{"formula": "monoclinic NOSb", "sg": "Cc", "xc": "GLLB-SC", "hole effective mass mh* harmonically averaged over directions [m_e]": 3.662}
{"formula": "tetragonal N2OZr2", "sg": "I4/mmm", "case": "+3% biaxial strain in the (100) plane", "xc": "hybrid DFT (HSE06)", "calculated minimum direct band gap [eV]": 2.969}